When H_i point defect near the interface of a-HfO2 on a-In3GaZn2O8 (on the a-In3GaZn2O8 side, 3.0 Å from interface 1, bonds: 1 O at charge +1, 1 Hf and 1 Zn at charge -1) is calculated with HISS (remark: one site in one model; shallow levels aren't counted), the charge state stable throughout the band gap of amorphous In3GaZn2O8 is 1 e.
We ran HISS on V_O with 2 added F near the a-Al2O3/a-In3GaZn2O8 interface (0.4 angstroms inside the Al2O3 (amorphous) from interface 2) (remark: one site in one model; shallow levels aren't counted; includes a wider rearrangement of the stack) and found that its charge state stable throughout the band gap of amorphous In3GaZn2O8 is 0.00 e.